Computed values

aqueous [Ba(H3SiO4)(H2O)7]⁺, dodecahedral, singlet, ligand bound by 1 OH, protonated at O ×2 and coordinated O; ligand, in any protonation state: silicate by B3LYP-D4/C-PCM with no outer waters -> bond length from Ba to the ligand's OH 2.882 Å, minimum Ba–O(H2O) bond distance 2.793 angstrom, longest Ba–O(aqua) distance 2.873 angstrom